Relaxed structures from a DFT study of SiH2CH3 adsorbed on Si-terminated Mo3Si(110) precovered with 7.4 CH3 per nm²

They can include metastable forms and reference structures, such as a clean host or a free molecule. Learned potentials proposed many of the starting structures, and made any amorphous part.

A slab (C11H35Mo48Si25), relaxed in rev-vdW-DF2 with the first 32 atoms held:
119
Lattice="11.9807 0 0 -3.9936 11.2955 0 0 0 22.5" pbc="T T F"
Si 5.99 0 6
Si 9.984 1.412 6
Si 1.997 2.824 6
Si 5.99 4.236 6
Si -1.997 5.648 6
Si 1.997 7.06 6
Si 5.99 8.472 6
Si -1.997 9.884 6
Mo 0.499 0.706 6.865
Mo 3.494 0.706 6.865
Mo -0.499 3.53 6.865
Mo 8.486 3.53 6.865
Mo 4.493 6.354 6.865
Mo 7.488 6.354 6.865
Mo 0.499 9.178 6.865
Mo 3.494 9.178 6.865
Mo 7.987 0.706 7.729
Mo 5.99 2.118 7.729
Mo 3.994 3.53 7.729
Mo 1.997 4.942 7.729
Mo 0 6.354 7.729
Mo -1.997 7.766 7.729
Mo 7.987 9.178 7.729
Mo 5.99 10.589 7.729
Mo 1.498 2.118 8.594
Mo 10.483 2.118 8.594
Mo 6.489 4.942 8.594
Mo 9.485 4.942 8.594
Mo 2.496 7.766 8.594
Mo 5.491 7.766 8.594
Mo -1.498 10.589 8.594
Mo 1.498 10.589 8.594
Si 3.978 1.421 9.429
Si 7.986 2.81 9.422
Si 0.016 4.252 9.437
Si 3.981 5.646 9.429
Si 7.989 7.059 9.429
Si 0.01 8.457 9.436
Si 4.002 9.894 9.427
Si 7.986 11.291 9.422
Mo 6.541 0.739 10.322
Mo 5.419 3.477 10.317
Mo -1.428 6.392 10.333
Mo -2.514 9.102 10.312
Mo 6.507 9.237 10.331
Mo 9.435 0.637 10.377
Mo 2.513 3.631 10.388
Mo 1.484 6.319 10.362
Mo 1.999 0.687 11.104
Mo 0.006 2.112 11.097
Mo 9.989 3.54 11.106
Mo 7.961 4.931 11.063
Mo 5.973 6.329 11.132
Mo 4.021 7.784 11.137
Mo 2.013 9.207 11.142
Mo -0.011 10.573 11.123
Mo 8.425 7.7 11.95
Mo 4.433 2.026 11.951
Mo 7.548 2.175 11.963
Mo 7.551 10.65 11.97
Mo 0.393 4.859 12.173
Mo 3.637 5.106 12.173
Mo -0.42 7.877 12.153
Mo 4.405 10.465 12.194
Si 5.971 0.037 12.815
Si 10.04 1.476 12.773
Si 1.927 2.789 12.792
Si 5.998 4.169 12.786
Si 9.862 5.596 12.78
Si 6.045 8.471 12.839
Si -2.012 9.845 12.831
Si 2.121 7.191 12.876
H 0.619 4.547 13.896
H -0.625 7.894 13.954
Si 0.025 6.294 14.066
C 3.611 4.952 14.401
C 4.538 10.716 14.418
H 8.045 5.831 14.466
C 5.342 0.031 14.632
C 10.314 1.885 14.626
C 1.958 2.321 14.648
H 10.967 2.771 14.642
H 7.528 3.333 14.621
C 6.512 3.766 14.604
C 9.13 5.739 14.579
H 4.264 5.773 14.741
C 2.497 7.783 14.686
C 6.215 7.936 14.682
H 3.566 8.025 14.669
C -2.242 10.131 14.721
H 8.14 0.366 14.809
H 4.652 0.875 14.79
H 1.163 1.58 14.798
H 4.006 4.022 14.821
H 2.622 5.108 14.847
H 6.025 6.858 14.772
H 3.879 9.916 14.789
H 0.785 10.401 14.819
H 5.534 10.559 14.849
H 2.91 1.858 14.946
H 1.925 8.695 14.897
H -3.181 10.669 14.928
H 5.822 3.019 15.02
H 7.24 8.139 15.032
H 9.372 2.121 15.144
H 10.804 1.066 15.173
H 9.334 4.824 15.159
H 9.475 6.612 15.15
H -2.3 9.152 15.224
H -1.414 10.707 15.158
H 1.773 3.184 15.3
H 6.512 4.644 15.269
H 5.527 8.473 15.349
H 6.157 0.12 15.364
H 2.35 7.069 15.502
C 0.018 6.167 15.94
H -0.787 5.495 16.263
H 0.97 5.731 16.277
H -0.115 7.147 16.42

A slab (C11H35Mo48Si25), relaxed in rev-vdW-DF2 with the first 32 atoms held:
119
Lattice="11.9807 0 0 -3.9936 11.2955 0 0 0 22.5" pbc="T T F"
Si 5.99 0 6
Si 9.984 1.412 6
Si 1.997 2.824 6
Si 5.99 4.236 6
Si -1.997 5.648 6
Si 1.997 7.06 6
Si 5.99 8.472 6
Si -1.997 9.884 6
Mo 0.499 0.706 6.865
Mo 3.494 0.706 6.865
Mo -0.499 3.53 6.865
Mo 8.486 3.53 6.865
Mo 4.493 6.354 6.865
Mo 7.488 6.354 6.865
Mo 0.499 9.178 6.865
Mo 3.494 9.178 6.865
Mo 7.987 0.706 7.729
Mo 5.99 2.118 7.729
Mo 3.994 3.53 7.729
Mo 1.997 4.942 7.729
Mo 0 6.354 7.729
Mo -1.997 7.766 7.729
Mo 7.987 9.178 7.729
Mo 5.99 10.589 7.729
Mo 1.498 2.118 8.594
Mo 10.483 2.118 8.594
Mo 6.489 4.942 8.594
Mo 9.485 4.942 8.594
Mo 2.496 7.766 8.594
Mo 5.491 7.766 8.594
Mo -1.498 10.589 8.594
Mo 1.498 10.589 8.594
Si 4.015 1.417 9.421
Si 7.991 2.804 9.437
Si -0.017 4.258 9.427
Si 3.978 5.644 9.418
Si 8.004 7.054 9.431
Si -0.012 8.45 9.418
Si 3.999 9.894 9.431
Si 7.987 11.292 9.398
Mo 5.484 3.465 10.322
Mo 2.517 3.601 10.306
Mo -2.533 9.103 10.34
Mo 6.545 9.238 10.313
Mo 9.469 0.667 10.353
Mo 6.568 0.756 10.387
Mo 1.396 6.291 10.393
Mo -1.459 6.414 10.437
Mo 1.991 0.717 11.041
Mo 0.013 2.142 11.127
Mo 7.962 4.917 11.14
Mo 5.994 6.355 11.11
Mo 3.977 7.748 11.057
Mo 1.982 9.153 11.131
Mo 0.021 10.588 11.094
Mo 9.978 3.524 11.156
Mo 3.557 4.986 11.946
Mo 4.465 2.037 11.956
Mo 4.399 10.494 12.01
Mo 7.575 10.725 12.057
Mo 7.603 2.295 12.202
Mo 0.389 4.683 12.191
Mo 8.318 7.677 12.166
Mo -0.37 7.962 12.182
Si 5.906 8.48 12.712
Si -1.923 9.972 12.662
Si 2.063 2.793 12.761
Si 5.946 4.241 12.83
Si 2.057 7.056 12.773
Si 1.99 11.266 12.813
Si 10.029 1.42 12.87
Si 9.865 5.604 12.856
H 7.346 10.662 13.849
H 8.691 7.571 13.894
Si 8.337 9.307 14.052
H 4.294 10.013 14.104
C 5.086 9.221 14.303
H 3.551 1.601 14.418
C 7.514 2.215 14.426
C 0.484 4.553 14.397
C -0.388 7.968 14.399
C 2.555 2.082 14.477
H -0.045 3.618 14.637
C 5.763 4.878 14.644
H 5.85 5.975 14.639
C 2.554 7.004 14.622
C 10.468 1.534 14.743
H 8.155 3.057 14.73
C 9.499 5.374 14.722
H 3.57 6.599 14.73
H 0.279 8.797 14.677
C 1.572 11.036 14.671
H 1.847 1.294 14.784
H 6.519 2.389 14.849
H 8.409 5.42 14.84
H 4.529 8.436 14.825
H 0.518 10.739 14.754
H 7.915 1.301 14.881
H -0.421 1.472 14.851
H 1.479 4.489 14.85
H -0.052 5.366 14.894
H 0.012 7.063 14.863
H -1.362 8.165 14.861
H 2.537 8.034 15.007
H 5.779 9.71 14.996
H 9.863 4.407 15.091
H 4.777 4.603 15.052
H 2.193 10.245 15.121
H 10.112 2.456 15.221
H 1.875 6.404 15.234
H 5.718 0.658 15.251
H 10.021 0.687 15.286
H 2.61 2.855 15.257
H 6.527 4.463 15.316
H -2.033 6.168 15.333
C 8.229 9.27 15.928
H 7.381 8.65 16.259
H -2.831 8.833 16.34
H 8.109 10.286 16.329

A slab (C10H30Mo48Si24), relaxed in rev-vdW-DF2 with the first 32 atoms held:
112
Lattice="11.9807 0 0 -3.9936 11.2955 0 0 0 22.5" pbc="T T F"
Si 5.99 0 6
Si 9.984 1.412 6
Si 1.997 2.824 6
Si 5.99 4.236 6
Si -1.997 5.648 6
Si 1.997 7.06 6
Si 5.99 8.472 6
Si -1.997 9.884 6
Mo 0.499 0.706 6.865
Mo 3.494 0.706 6.865
Mo -0.499 3.53 6.865
Mo 8.486 3.53 6.865
Mo 4.493 6.354 6.865
Mo 7.488 6.354 6.865
Mo 0.499 9.178 6.865
Mo 3.494 9.178 6.865
Mo 7.987 0.706 7.729
Mo 5.99 2.118 7.729
Mo 3.994 3.53 7.729
Mo 1.997 4.942 7.729
Mo 0 6.354 7.729
Mo -1.997 7.766 7.729
Mo 7.987 9.178 7.729
Mo 5.99 10.589 7.729
Mo 1.498 2.118 8.594
Mo 10.483 2.118 8.594
Mo 6.489 4.942 8.594
Mo 9.485 4.942 8.594
Mo 2.496 7.766 8.594
Mo 5.491 7.766 8.594
Mo -1.498 10.589 8.594
Mo 1.498 10.589 8.594
Si 11.96 0.008 9.43
Si 3.991 1.409 9.423
Si 7.989 2.827 9.423
Si 0.021 4.228 9.43
Si 3.994 5.637 9.434
Si 7.978 7.071 9.426
Si 0.009 8.46 9.426
Si 3.993 9.894 9.434
Mo 6.55 0.762 10.33
Mo 5.43 3.474 10.33
Mo 1.498 6.288 10.343
Mo -1.444 6.407 10.307
Mo -2.55 9.124 10.307
Mo 6.489 9.244 10.343
Mo 9.402 0.648 10.396
Mo 2.579 3.588 10.396
Mo 1.99 0.69 11.121
Mo 0 2.118 11.104
Mo 9.991 3.546 11.121
Mo 8.012 4.969 11.083
Mo 5.98 6.348 11.125
Mo 2.007 9.184 11.125
Mo -0.025 10.562 11.083
Mo 3.994 7.766 11.179
Mo 4.381 1.985 12.006
Mo 7.599 2.25 12.006
Mo 0.445 4.893 11.981
Mo 8.463 7.695 11.969
Mo -0.476 7.837 11.969
Mo 7.542 10.639 11.981
Mo 3.636 5.128 12.227
Mo 4.351 10.404 12.227
Si 5.965 0.011 12.705
Si 6.015 4.225 12.705
Si 10.004 1.455 12.793
Si 1.976 2.781 12.793
Si -1.973 5.685 12.819
Si 1.951 7.062 12.845
Si 6.036 8.47 12.845
Si -2.021 9.846 12.819
H 4.423 1.503 14.187
H 7.559 2.736 14.188
C 5.158 0.653 14.325
C 6.822 3.584 14.325
C 3.678 5.058 14.454
C 4.309 10.473 14.454
C 10.32 1.562 14.678
C 1.658 2.675 14.678
C 9.887 5.444 14.721
H 4.295 5.933 14.721
H 6.806 6.978 14.72
C 1.744 7.609 14.676
C 6.245 7.924 14.675
H 1.193 8.561 14.72
H 3.694 9.596 14.721
C -1.899 10.086 14.721
H 7.418 4.388 14.775
H 0.566 11.146 14.775
H 7.824 0.061 14.899
H 1.102 1.747 14.864
H 10.873 2.492 14.864
H 4.155 4.173 14.898
H 2.702 5.179 14.938
H 5.285 10.354 14.938
H 10.927 0.718 15.043
H 5.897 1.02 15.05
H 6.083 3.216 15.05
H 1.054 3.522 15.042
H 9.657 4.404 14.992
H -1.687 11.13 14.993
H 9.116 6.106 15.149
H -1.114 9.438 15.145
H -1.131 5.72 15.179
H 1.183 6.852 15.245
H 2.72 7.751 15.165
H 5.27 7.772 15.163
H 6.798 8.685 15.245
H -2.856 9.791 15.181
H 9.383 1.576 15.251
H 2.595 2.657 15.252
